DFT results

Q: What does r²SCAN give for BaMg6Sn2 (space group P4/mmm)?
A: The N(E) within ~0.4 eV of E<sub>F</sub> is 0.295 states/eV per atom.

Task: estimate the HISS result for a two-dimensional structure of NbPo<sub>2</sub>H (space group R3m, #160) (layer count 3).
Answer: theoretical minimum direct band gap 1.964 eV

Q: What does r²SCAN+rVV10 give for Ti<sub>2</sub>ZrBa<sub>3</sub>O<sub>9</sub> (space group P-3m1, #164)?
A: The theoretical maximum bandgap in the neighbourhood of the Fermi energy is 2.547 eV and the theoretical electronic gap between occupied and empty levels is 2.547 eV.

Q: What does PET-OMat-S (machine-learned potential) give for the point defect Ga<sub>Hf</sub>[0] in Ga<sub>5</sub>MoHf<sub>2</sub> (space group I4/mmm, #139) (32-atom host supercell, chemical potentials taken from the elemental phases)?
A: The energy of formation is 1.68 eV.

Task: estimate the PBEsol result for the point defect Va<sub>Ru</sub>[0] in Ir<sub>7</sub>Ru (space group Fm-3m, #225) (32-atom supercell).
Answer: N(E) within ~0.4 eV of E<sub>F</sub> 0.910 states/eV per atom

Q: What does PBEsol give for a neutral Se vacancy (site 3 of 4) in Cd4HgSSe4 (space group Imm2) (30-atom cell)?
A: The theoretical maximum bandgap in the neighbourhood of the Fermi energy is 0.893 eV and the theoretical electronic gap between occupied and empty levels is 0.893 eV.

Q: What does HSE06 give for a neutral N vacancy in YScN2 (space group R-3m) (28-atom cell, from the pure elements) (remark: doubtful: it includes the strain energy of another functional's geometry)?
A: The energy of formation is 3.67 eV.

Task: estimate the PBEsol result for a (110)-oriented surface of GaCuRhTa (space group F-43m, #216) (slab thickness = 8.6 Å).
Answer: workfunction 4.75 eV

Task: estimate the r²SCAN result for a (100)-oriented surface of AlCoTi (space group I4mm, #107) (slab thickness = 4.2 Å).
Answer: average nearest-neighbour interatomic distance 2.440 angstrom, vertical distance between the film's topmost and bottommost nuclei 2.862 angstrom and minimum interatomic distance 2.384 angstrom

Task: estimate the r²SCAN+SOC result for the point defect Cu<sub>Zn</sub> in Ga<sub>2</sub>ZnPt<sub>2</sub> (space group P-3m1, #164) (1 out of 6).
Answer: energy of substitution 0.66 eV

Task: estimate the HSE12s result for ZrHf<sub>3</sub>N<sub>3</sub> (space group R3m, #160).
Answer: theoretical E<sub>gap</sub> 0.00 eV

Q: What does r²SCAN give for the point defect Va<sub>Co</sub>[0] (14-fold site) in Al<sub>2</sub>Co<sub>3</sub>Ir<sub>2</sub>Ti (space group P-4m2, #115) (32-atom supercell) (remark: doubtful)?
A: The net spin magnetisation per cell is 16.97 μB.